Computed values

With r2SCAN, we obtain for Mn8Os2SiGe [C2/m] a formation energy of 0.02 eV/atom. Calculations on Hf2Ta2TeSe [Imma] with HSE06+D3(BJ) yield a formation energy of -0.73 eV/atom. With r2SCAN+D3(BJ), we obtain for monoclinic In2Te5 [C2/m] a formation energy of -0.31 eV/atom. When In2Te5 (phase not stated) is measured, the formation enthalpy is -175.3 kJ/mol (298.15 K). With HSE06, we obtain for orthorhombic HfSc2Pt2Ag3 [Amm2] a formation energy of -0.73 eV/atom. With SevenNet-l3i5 (machine-learned potential), we obtain for monoclinic Au6Ag5Sn [C2/m] a formation energy of -0.05 eV/atom. With r2SCAN, we obtain for hexagonal Fe6Ga2B [P-62m] a formation energy of -0.14 eV/atom. Calculations on monoclinic In8Te2Se3S3 [Cm] with LDA (remark: doubtful: it includes the strain energy of another functional's geometry) yield a formation energy of -0.45 eV/atom. With r2SCAN, we obtain for cubic Ti4Co3IrAs4 [P-43m] a formation energy of -0.89 eV/atom.